Calculated properties

near-interface V_Al, SiO₂ on the polar faces of Al₀.₂₅Ga₀.₇₅N, site 5.9 Å inside Al₀.₂₅Ga₀.₇₅N from interface 1, where the metal face (0001) of Al₀.₂₅Ga₀.₇₅N meets SiO₂, with 4 N nearest neighbours
functional: HISS
remark: one site in one model; not converged with the cell's size; an unsure charge correction; the same calculation in HSE06 missed its lab check
defect transition level (-1/-2) above E_V of Al₀.₂₅Ga₀.₇₅N: 2.12 eV
defect transition level (-2/-3) above E_V of Al₀.₂₅Ga₀.₇₅N: 2.62 eV

a Si dangling bond (backed by three N) with added F near the interface of Si3N4 on the polar faces of Al0.25Ga0.75N, 1.0 Å into the amorphous Si3N4 from interface 2, the N face, (000-1), of Al0.25Ga0.75N against Si3N4
functional: TASK
remark: one site in one model; one charge is only metastable; the glass itself may hold the carrier; a lower structure may be missing; involves a charge at which the stack's own anions bond to each other; the carrier is trapped on other atoms nearby; the same calculation in HSE06 missed its lab check
defect transition level (+2/+1) above E_V of Al₀.₂₅Ga₀.₇₅N: -0.50 eV